hexagonal LaNi₄Au in P6̄m2, hexagonal, V_La (q = 0), cell size N_atoms = 36 / optB88-vdW (remark: doubtful: the average over energy may be far from the value at the Fermi level itself, and can even change the other way) / density of states N(E) averaged over approximately EF ± 0.4 eV: 1.154 states/eV per atom
trigonal Ag₂RhBr₆ in P3̄1m, trigonal, Oᵢ (q = 0), 27-atom supercell, elemental reference states / DFT-LDA / formation enthalpy: 0.28 eV
triclinic Li₄TeO₅ in P1̄, triclinic, Pb_Li (site 2 of 5), sublattice concentration 1/16 / DFT (r2SCAN) (remark: doubtful) / energy of substitution: 5.49 eV
tetragonal Co₄Pt₄Ni in I4/mmm, tetragonal / EAM (force field) / B0: 221 GPa
Sc4ZrCu5 in P4/mmm, neutral Sc-on-Zr antisite, 40-atom cell, from the pure elements / r2SCAN+D3(BJ) (remark: doubtful: it includes the strain energy of another functional's geometry) / formation enthalpy: -0.36 eV
CaAuGa in Imm2, (100) surface, 4.5 Å film / DFT (PBEsol) / surface energy γ: 1.02 J m-2
trigonal Nb₂MoCN₂ in P3m1, trigonal, Pb_Nb (next to 3 C and 3 N), sublattice concentration 1/8 / DFT (r2SCAN) / lattice constant a: 2.957 Å / c lattice constant: 8.745 Å / average distance from the impurity site to the 6 nearest atoms: 2.444 Å / ΔV_atom/V_atom: 2.907 %
ZrGe2O6 in C2/c, La substituting for Zr, 1 in 4 / DFT (PBEsol) / energy of substitution: 3.02 eV
Ba2MgUO6 in Fm-3m, K substituting for Ba, 1 in 8 / hybrid DFT (HSE06) / computed max. energy gap near EF: 3.881 eV / computed energy of the lowest unoccupied state relative to the highest occupied state: 0.000 eV
cubic potassium hexafluoronickelate in Fm3̄m, cubic, (110) surface plane, 8.6 Å thick / DFT (PBEsol) / surface energy γ: 0.20 J m-2
rhombohedral Mg₅Al₉ in R3̄m, rhombohedral, Al_Mg (q = 0) (16-fold site), 56-atom simulation cell, Mg-rich chemical potentials / BLYP (remark: doubtful: it includes the strain energy of another functional's geometry) / formation enthalpy: 0.42 eV
rhombohedral Bi₇Sb in R3m, rhombohedral / DFT (PBEsol) / mixing enthalpy (reference states: Bi and Sb, both in space group R3̄m): 1.944 meV atom⁻¹
tetragonal Zr₃Te₂ in I4/mmm, tetragonal, I_Te, sublattice concentration 1/10 / HSE06+D3(BJ) / energy of substitution: 0.39 eV
Co3Si, (100) film, about 8 Å thick, with Ni for the outermost Co / hybrid DFT (HSE06) / magnetization M: 0.84 Bohr magnetons per atom
NbAu2Ag in P4/mmm, (110) surface, 4.1 Å film / DFT-LDA / vacuum work function: 4.69 eV
CuF3 in P6322, neutral O interstitial, 24-atom cell / r2SCAN+D3(BJ)-ATM (remark: doubtful: the cells may be in different spin or electronic states, so their differences needn't come from the stated change) / total magnetic moment per cell: 0.000 μ_B